amorphous ternary oxide containing gallium and zinc in a mole ratio of 5 to 1, Zn atom (neighbours O at 1.90, 1.91 and 1.94 Å; nearest metal Ga at 3.04 Å; 4.52 Å from the defect) at an O vacancy with one H 2.9 Å away (charge 0; as H on metal; the missing O was bonded to 3 Ga; the metals nearest to the vacant site are Ga at 1.7 Å, Ga at 1.8 Å, Ga at 2.2 Å, Ga at 3.4 Å and Ga at 3.4 Å)
functional: HSE06 on r2SCAN geometries
remark: not checked against measurements; a learned potential made the glass; the isotropic part lacks core polarization; this form is never the stable one in HSE06
Fermi contact term a_iso for ⁶⁷Zn: 12.9 MHz
smallest-magnitude ⁶⁷Zn A-tensor principal component: 11.8 MHz
intermediate-magnitude principal value of the ⁶⁷Zn hyperfine tensor: 12.7 MHz
zinc-67 principal hyperfine parameter A of largest magnitude: 14.2 MHz

amorphous InGaZnO_x (In/Ga/Zn molar ratio 5/1/6), Zn atom (neighbours O at 1.98, 1.99 and 2.04 Å; H at 1.72 Å; nearest metal Zn at 2.95 Å; 1.72 Å from the defect) at an O vacancy holding one H (charge 0; as H on metal; the missing O was bonded to 1 In, 1 Ga and 2 Zn; nearest metals Ga at 1.6 Å, In at 2.0 Å, Zn at 2.6 Å, Zn at 2.7 Å and Zn at 2.7 Å)
functional: r²SCAN
remark: not checked against measurements; a learned potential made the glass; it may ionize in a larger cell; the isotropic part lacks core polarization; this form is never the stable one in HSE06
Fermi contact term a_iso for ⁶⁷Zn: 31.8 MHz
smallest-magnitude ⁶⁷Zn A-tensor principal component: 29.2 MHz
intermediate-magnitude principal value of the ⁶⁷Zn hyperfine tensor: 29.5 MHz
zinc-67 principal hyperfine parameter A of largest magnitude: 36.6 MHz

amorphous In-Ga-Zn oxide (In:Ga:Zn = 1:3:6), Zn atom (neighbours O at 1.95, 1.96 and 2.20 Å; H at 1.56 Å; nearest metal Zn at 2.73 Å; 1.56 Å from the defect) at an O vacancy holding one H (charge 0; as H on metal; the missing O was bonded to 1 Ga and 3 Zn; nearest metals Zn at 1.5 Å, Zn at 1.9 Å, Zn at 2.3 Å, Ga at 2.5 Å and In at 3.6 Å)
functional: r²SCAN
remark: not checked against measurements; a learned potential made the glass; it may ionize in a larger cell; the isotropic part lacks core polarization; this form is never the stable one in HSE06
Fermi contact term a_iso for ⁶⁷Zn: 76.5 MHz
smallest-magnitude ⁶⁷Zn A-tensor principal component: 74.1 MHz
intermediate-magnitude principal value of the ⁶⁷Zn hyperfine tensor: 74.3 MHz
zinc-67 principal hyperfine parameter A of largest magnitude: 81.1 MHz

amorphous ternary oxide containing indium and zinc in a mole ratio of 1 to 2, Zn atom (neighbours O at 1.93, 1.96 and 2.00 Å; nearest metal Zn at 2.86 Å; 1.95 Å from the defect) at an O vacancy with one H 3.9 Å away (charge 0; as H on metal; the missing O was bonded to 1 In and 3 Zn; the metals nearest to the vacant site are In at 1.9 Å, Zn at 1.9 Å, In at 2.4 Å, In at 2.6 Å and Zn at 3.2 Å)
functional: r²SCAN
remark: not checked against measurements; a learned potential made the glass; it may ionize in a larger cell; the isotropic part lacks core polarization; this form is never the stable one in HSE06
Fermi contact term a_iso for ⁶⁷Zn: 212 MHz
smallest-magnitude ⁶⁷Zn A-tensor principal component: 204 MHz
intermediate-magnitude principal value of the ⁶⁷Zn hyperfine tensor: 206 MHz
zinc-67 principal hyperfine parameter A of largest magnitude: 227 MHz

amorphous InGaZnO_x (In/Ga/Zn molar ratio 1/1/2), Zn atom (neighbours O at 1.88, 1.93 and 2.10 Å; H at 1.80 Å; nearest metal In at 2.75 Å; 1.8 Å from the defect) at an O vacancy holding one H (charge 0; as H on metal; the missing O was bonded to 3 In and 1 Zn; nearest metals Zn at 1.9 Å, In at 2.0 Å, In at 2.3 Å, In at 2.6 Å and Zn at 3.7 Å)
functional: r²SCAN
remark: not checked against measurements; a learned potential made the glass; it may ionize in a larger cell; the isotropic part lacks core polarization; this form is never the stable one in HSE06
Fermi contact term a_iso for ⁶⁷Zn: 38.8 MHz
smallest-magnitude ⁶⁷Zn A-tensor principal component: 34.3 MHz
intermediate-magnitude principal value of the ⁶⁷Zn hyperfine tensor: 38.5 MHz
zinc-67 principal hyperfine parameter A of largest magnitude: 43.5 MHz

amorphous ternary oxide containing gallium and zinc in a mole ratio of 1 to 2, Zn atom (neighbours O at 1.94, 1.97, 1.99 and 2.02 Å; nearest metal Zn at 2.72 Å; 4.17 Å from the defect) at an O vacancy with one H 2.1 Å away (charge 0; as H on metal; the missing O was bonded to 1 Ga and 3 Zn; the metals nearest to the vacant site are Ga at 1.7 Å, Zn at 2.1 Å, Zn at 2.4 Å, Zn at 2.4 Å and Zn at 3.3 Å)
functional: LAK on r2SCAN geometries
remark: not checked against measurements; a learned potential made the glass; it may ionize in a larger cell; the isotropic part lacks core polarization; this form is never the stable one in HSE06
Fermi contact term a_iso for ⁶⁷Zn: 26.3 MHz
smallest-magnitude ⁶⁷Zn A-tensor principal component: 25.2 MHz
intermediate-magnitude principal value of the ⁶⁷Zn hyperfine tensor: 25.6 MHz
zinc-67 principal hyperfine parameter A of largest magnitude: 28.1 MHz

reduced-density amorphous InGaZnO₄ (ρ = 4.75 g cm⁻³), Zn atom (neighbours O at 1.96, 2.00, 2.01 and 2.02 Å; nearest metal Zn at 2.87 Å; 3.45 Å from the defect) at an O vacancy holding one H (charge 0; as H on metal; the missing O was bonded to 2 In and 1 Zn; nearest metals In at 2.1 Å, Zn at 2.5 Å, In at 2.5 Å, Zn at 2.6 Å and Zn at 3.7 Å)
functional: r²SCAN
remark: not checked against measurements; a learned potential made the glass; the isotropic part lacks core polarization; this form is never the stable one in HSE06
Fermi contact term a_iso for ⁶⁷Zn: 10.5 MHz
smallest-magnitude ⁶⁷Zn A-tensor principal component: 9.8 MHz
intermediate-magnitude principal value of the ⁶⁷Zn hyperfine tensor: 10.0 MHz
zinc-67 principal hyperfine parameter A of largest magnitude: 11.8 MHz

amorphous Ga-Zn oxide (Ga:Zn = 1:5), Zn atom (neighbours O at 1.92, 1.94, 1.95 and 1.98 Å; nearest metal Zn at 2.90 Å; 4.97 Å from the defect) at an O vacancy holding one H (charge 0; as H on metal; the missing O was bonded to 1 Ga and 2 Zn; nearest metals Zn at 1.6 Å, Ga at 1.9 Å, Zn at 1.9 Å, Zn at 3.1 Å and Zn at 3.5 Å)
functional: r²SCAN
remark: not checked against measurements; a learned potential made the glass; it may ionize in a larger cell; the isotropic part lacks core polarization; this form is never the stable one in HSE06
Fermi contact term a_iso for ⁶⁷Zn: 15.8 MHz
smallest-magnitude ⁶⁷Zn A-tensor principal component: 14.3 MHz
intermediate-magnitude principal value of the ⁶⁷Zn hyperfine tensor: 15.2 MHz
zinc-67 principal hyperfine parameter A of largest magnitude: 18.0 MHz